Simulation summary

CoB (space group Cmcm) was studied in DFT-r2SCAN, where its shear modulus equals 164.2 GPa and its Young's modulus equals 420 GPa. Within r²SCAN+U+rVV10, KMnWBr₆ (space group Cm) is found to have a calculated band gap of 3.53 eV. Within r²SCAN+rVV10, ZrSiSe (space group P4/nmm) is found to have a density of 5.91 g/cm³, an energy above competing phases of -110 meV/atom, a cohesive energy of 5.74 eV/atom and a states at Fermi level of 0.09 per eV per atom. When it is measured, the density is 5.98 g/cm³ (tetragonal, X-ray density). Sr2FeMoO6 (space group C2/m) was studied in r²SCAN+U, where its density equals 5.61 g/cm³. Experiment gives Sr2FeMoO6 (double perovskite, P4/mmm) a density of 5714 kg/m³. Within DFT-HSE06, Ac2SnSe3 (space group P-4m2) is found to have a calculated band gap of 0.33 eV. Li₈IrO₆ (space group R3̄) was studied in DFT-r2SCAN, where its density equals 4.57 g/cm³, its energy above competing phases equals 7 meV/atom and its cohesive energy equals 4.26 eV/atom. Within DFT-r2SCAN, Au4Al (space group F-43m) is found to have an energy of formation of -0.13 eV/atom. Ba2AsCl (space group Fd-3m) was studied in r²SCAN+rVV10, where its net moment equals 0.00 μB/atom. Ra₂LaBiO₆ (space group I4/m) was studied in DFT-r2SCAN, where its calculated least direct gap equals 2.72 eV. Within PBEsol, harmonic, MnNi3Be4 (space group I4/mmm) (element: Be) is found to have a root-mean-square displacement of Be along one axis at 298 K by PBEsol of 0.082 Å. LiMnPd₂O₄ (space group Cccm) was studied in r²SCAN+U, where its volume equals 11.5 Å³/atom. LiMnP (space group Fddd) (transition: Néel) was studied in r²SCAN+rVV10 fit to orders, Monte Carlo, where its Néel temperature by the fit to orders equals 643 K. Co3Zn (space group P63/mmc) was studied in DFT-r2SCAN, where its density equals 8.83 g/cm³, its energy above competing phases equals 83 meV/atom, its cohesive energy equals 3.86 eV/atom and its states at Fermi level equals 0.88 per eV per atom. Within r²SCAN+rVV10, Cu₃Te₄Cl₃ (space group C222₁) is found to have a bulk modulus of 13 GPa. Li₂MgHfO₄ (space group P2/m) was studied in DFT-HSE06, where its calculated least direct gap equals 5.64 eV. K₂CuO₂ (space group Ibam) was studied in DFT-r2SCAN, where its volume equals 16.6 Å³/atom.